First-principles data

Crystal & Symmetry & System & Theory & Remark & Highest Γ-point phonon frequency [cm⁻¹] \\
\hline
ordered Hf$_{0.5}$Zr$_{0.5}$O$_2$ & P$\bar{4}$m2 & (001) plane strained biaxially by -2% & SevenNet-0+D3(BJ) (machine-learned potential) & without LO-TO splitting & 674 \\
AsFeNi$_2$O$_6$ & R3 & - & MACE-MPA-0 (machine-learned potential) & without LO-TO splitting & 658 \\